LDA gives a neutral Sn antisite on the Ge site (next to 4 Ge) in ordered Sn0.25Ge0.75 (P-4m2, tetragonal) (32-site supercell, μ_Ge at the Ge-rich limit) an energy of formation of -0.17 eV.

PBE gives a neutral Sn-site vacancy in cubic stannous telluride (32-site supercell, μ_Te at the Te-rich limit) (remark: doubtful: it includes the strain energy of another functional's geometry) an energy of formation of 0.01 eV.

PBE predicts that a neutral Si-site vacancy (site 7 of 10) in SnGeSi10 (P1, triclinic) (relative to the pure elements, supercell of 24 atoms) has an energy of formation of 1.65 eV.

PBE gives a neutral Ca-site vacancy in calcium titanosilicate (C2/c, monoclinic) (relative to the pure elements, supercell of 32 atoms) (remark: doubtful: it includes the strain energy of another functional's geometry) an energy of formation of 9.65 eV.

MACE-MPA-0 (machine-learned potential) gives the neutral Li interstitial in antifluorite disodium telluride (24-site supercell, μ_Te at the Te-rich limit) an energy of formation of -0.06 eV.

PBEsol gives a neutral Pt-site vacancy in YPtCu4 (F-43m, cubic) (relative to the pure elements, supercell of 24 atoms) (remark: doubtful: it includes the strain energy of another functional's geometry) an energy of formation of 2.89 eV.

MACE-MPA-0 (machine-learned potential) gives the neutral C interstitial in TaVN2 (P-6m2, hexagonal) (relative to the pure elements, supercell of 36 atoms) an energy of formation of 2.93 eV.

PBE gives a neutral Ga-site vacancy in strontium digallide (P6/mmm, hexagonal) (24-site supercell, μ_Sr at the Sr-rich limit) (remark: doubtful: it includes the strain energy of another functional's geometry) an energy of formation of 0.61 eV.

SevenNet-0 (machine-learned potential) predicts that a neutral Ge-site vacancy in ordered Sn0.5Ge0.5O (P4/nmm, tetragonal) (relative to the pure elements, supercell of 32 atoms) (remark: doubtful: it includes the strain energy of another functional's geometry) has an energy of formation of 0.23 eV.

PBEsol predicts that a neutral N antisite on the Ga site in ordered In0.5Ga0.5N (P3m1, trigonal) (relative to the pure elements, supercell of 36 atoms) has an energy of formation of 6.15 eV.

MACE-MPA-0 (machine-learned potential) predicts that a neutral Sb-site vacancy in In3P2Sb (I-4m2, tetragonal) (relative to the pure elements, supercell of 30 atoms) has an energy of formation of 1.09 eV.

PBE predicts that a neutral Nb-site vacancy in niobium monophosphide (I41md, tetragonal) (36-site supercell, μ_Nb at the Nb-rich limit) (remark: doubtful) has an energy of formation of 4.47 eV.

PET-MAD-S 1.6+D3(BJ) (machine-learned potential) gives a neutral Mo-site vacancy (next to 6 Se) in ordered MoS0.5Se1.5 (P3m1, trigonal) (relative to the pure elements, supercell of 24 atoms) an energy of formation of 5.06 eV.

r²SCAN+rVV10 gives a neutral Se-site vacancy (site 5 of 6) in ordered Sb2Se1.5Te1.5 (Pm, monoclinic) (relative to the pure elements, supercell of 40 atoms) (remark: doubtful: it includes the strain energy of another functional's geometry) an energy of formation of 1.57 eV.

PET-OMAD-S (machine-learned potential) gives neutral interstitial Cd in CdZnSSe (Cm, monoclinic) (relative to the pure elements, supercell of 36 atoms) an energy of formation of 2.20 eV.

PBE+D3(BJ) predicts that a neutral Ge vacancy (site 2 of 4) in Sn3SiGe4 (P3m1) (32-atom cell, from the pure elements) (remark: doubtful: it includes the strain energy of another functional's geometry) has an energy of formation of 1.23 eV.